Calculated properties

1. Na2PbSe2O8 in R-3m: MACE-MPA-0 (machine-learned potential) (remark: without LO-TO splitting) highest phonon wavenumber at q = 0 (without LO–TO splitting) 823 cm-1
2. Au2ZnSiS4 in Pmn21, -2.4% biaxial strain in the (001) plane: DFT-PBEsol (remark: without LO-TO splitting) highest phonon wavenumber at q = 0 (without LO–TO splitting) 520 cm-1
3. ZrCu2Pb2 in I4/mmm, same cell size and shape as ZrCu2Ge2: MACE-MPA-0 (machine-learned potential) (remark: without LO-TO splitting) highest phonon wavenumber at q = 0 (without LO–TO splitting) 304 cm-1
4. Pd3Au in I4/mmm: DFT-PBEsol (remark: without LO-TO splitting) highest phonon wavenumber at q = 0 (without LO–TO splitting) 211 cm-1
5. Sr2OI2 in Ibam, (100) plane strained biaxially by +1%: r²SCAN+D4 (remark: without LO-TO splitting) highest phonon wavenumber at q = 0 (without LO–TO splitting) 448 cm-1
6. V3Fe in Pm-3n, -2.25% biaxial (001) strain at constant perpendicular cell length: DFT-r2SCAN (remark: without LO-TO splitting) highest phonon wavenumber at q = 0 (without LO–TO splitting) 391 cm-1
7. V2GeN in P6_3/mmc, same cell size and shape as Ti2GeN: DFT-r2SCAN (remark: without LO-TO splitting) highest phonon wavenumber at q = 0 (without LO–TO splitting) 543 cm-1
8. L12 Mn3Ge, (001) plane strained biaxially by +2%: DFT-HSE06 (remark: doubtful; without LO-TO splitting) highest phonon wavenumber at q = 0 (without LO–TO splitting) 224 cm-1
9. AgAl6 in C2/m: EAM (force field) (remark: without LO-TO splitting) highest phonon wavenumber at q = 0 (without LO–TO splitting) 292 cm-1
10. BaAuIn3 in I4mm: DFT-PBEsol (remark: without LO-TO splitting) highest phonon wavenumber at q = 0 (without LO–TO splitting) 152 cm-1
11. B5N2P2As in I-4m2, under an applied pressure of 7.5 GPa: DFT-PBEsol (remark: without LO-TO splitting) highest phonon wavenumber at q = 0 (without LO–TO splitting) 944 cm-1
12. RbAgAu2Se2 in C2/m: DFT-PBEsol (remark: without LO-TO splitting) highest phonon wavenumber at q = 0 (without LO–TO splitting) 254 cm-1